[r2SCAN+rVV10] pristine InP(110), W atom (in F5W; bonded to 5 F, and to P of the surface) of the adsorbed product of the step WF6 → WF5* + F*, adsorbed at an areal density of 0.68/nm² (remark: the product may have lower forms): minimum W–F bond length = 1.83 Å, longest W–F bond length = 1.92 Å, W–P bond length to the surface = 2.39 Å, height along the surface normal, measured from the adsorbate-free slab's topmost heavy atom = 1.6 Å